Calculated properties

PBEsol run on Zr₂SnPt [Amm2], 1:1 superlattice finished: polycrystalline transverse sound velocity = 2.119 km s⁻¹, Debye temperature (elastic) = 258.9 K
PBEsol run on Co6NiPt [P4/mmm], 1 + 1 superlattice finished: polycrystalline transverse sound velocity = 3.218 km s⁻¹, Debye temperature (elastic) = 478.8 K
HSE06 run on ordered Mo₀.₅W₀.₅Al₅ [P312], 1:1 superlattice finished: polycrystalline transverse sound velocity = 4.659 km s⁻¹, Debye temperature (elastic) = 617.4 K
r2SCAN run on ordered Al₀.₅Ga₀.₅N [P3m1], 3:3 superlattice finished: polycrystalline transverse sound velocity = 5.079 km s⁻¹, Debye temperature (elastic) = 757.0 K
r2SCAN run on TaCoMo [Imma], 1:1 superlattice finished: polycrystalline transverse sound velocity = 2.690 km s⁻¹, Debye temperature (elastic) = 367.6 K
vdW-DF3-opt1 run on ZrTaV₄ [F4̄3m], 1:1 superlattice finished: polycrystalline transverse sound velocity = 1.444 km s⁻¹, Debye temperature (elastic) = 197.5 K
PBEsol run on Mo2NiPt [Pmm2], 1 + 1 superlattice finished: polycrystalline transverse sound velocity = 3.068 km s⁻¹, Debye temperature (elastic) = 424.6 K
PBEsol run on ZrSnSe₂S₂ [C2], 1:1 superlattice finished: polycrystalline transverse sound velocity = 1.199 km s⁻¹, Debye temperature (elastic) = 129.2 K